First-principles data

Calculations on Sn at the Cu/α-Al2O3 coincidence phase boundary, (111) plane of Cu against the O-terminated (0001) plane of α-Al2O3 (0.72 nm² of interface per solute atom, surface cell ratio 13:4, relative rotation 13.9°, residual Al2O3 strain -4.2% / -4.2%) with RPBE (remark: not checked against measurements; an idealized interface, with no sites tried inside the Al2O3; the host has moments that may be an artifact) yield a segregation energy at the most stable site, relative to a substitutional site in bulk Cu (negative = favorable segregation) of -1.72 eV.

With harmonic transition-state theory on rev-vdW-DF2, we obtain for splitting of CH2OH* into CH2* + OH* on the mixed aluminum/scandium-terminated Al3Sc(111) surface (remark: this method missed its lab check on barriers) a log10 k_fwd (s⁻¹) at 200 °C of 7.7, a log10 k_fwd (s⁻¹) at 300 °C of 8.6, a log10 k_fwd (s⁻¹) at 400 °C of 9.2 and a log₁₀(k_−1/s⁻¹), reverse step, per site with θ = 1 for each reacting adsorbate, T = 300 °C of -8.8.

Calculations on ZrCl4 on the bare InP(110) surface (molecularly adsorbed at 0.68 per nm²) with r2SCAN+rVV10 (remark: this method missed its lab check) yield an adsorbate binding energy E_b (more negative = stronger binding) of -1.53 eV.

With RPBE//rev-vdW-DF2, we obtain for dissociation of adsorbed CH2CH into C2H2* and H* on Si-terminated TaSi2(10-12) an E_TS − E_IS, with the adsorbed reactant as initial state of 0.76 eV.

With transition-state theory on rev-vdW-DF2//r2SCAN+rVV10 (no better than guessing on published processes), we obtain for the initial uptake of HfCl4 with no inhibitor on θ-TaN(0001), with a full layer of NH in the places of the next N versus amorphous SiO2 with 4.1 OH per nm² (precursor partial pressure 10 Pa) (remark: this method missed its lab check on sticking probabilities; first steps on ideal surfaces, not a film's selectivity; one patch of a glass that a learned potential made; the slab has a lower form; this approach missed its lab check on selectivity) a log10 of the uptake rate on NH-covered TaN over that on SiO2 (150 °C) of 0.1, a log10 of the uptake rate on NH-covered TaN over that on SiO2 (250 °C) of 0.4 and a log10 of the uptake rate on NH-covered TaN over that on SiO2 (350 °C) of 1.0.

With r2SCAN+rVV10, we obtain for wurtzite AlN alloyed with Sc at 41.7% of the cation sites ((0001) thin film under 0% biaxial strain, one quasirandom Al28Sc20N48 supercell) (remark: not checked against measurements) a static dielectric constant perpendicular to c at fixed strain of 9.77 and a static dielectric constant parallel to c at constant strain, ε_∥^S of 14.07.

Calculations on a vacancy–vacancy defect pair (Va_O–Va_Hf) in m-HfO2 (-2 charge state, on the oxygen site with 3 hafnium neighbors between 2.04 and 2.14 Å) with r²SCAN yield an O Bader charge (one atom, 2.2 Å from the defect center) of -1.21 e, an O Bader charge (one atom, 2.3 Å from the defect center) of -1.21 e, an O Bader charge (one atom, 2.5 Å from the defect center) of -1.27 e, an O Bader charge (one atom, 2.6 Å from the defect center) of -1.27 e, a Hf Bader charge (one atom, 2.7 Å from the defect center) of 2.59 e and an O Bader charge (one atom, 3.0 Å from the defect center) of -1.31 e.

Calculations on gaseous OsO4 (name: osmium tetroxide) with binary-encounter-Bethe (BEB) theory on Hartree-Fock orbitals with an ωB97M-V threshold (remark: not checked against measurements; its ionization threshold is unsure; Hartree-Fock's electronic state may differ from DFT's) yield a maximum total electron-impact ionization cross section of 8.53 Å² and an electron ionization (EI) cross-section peak energy of 104 eV.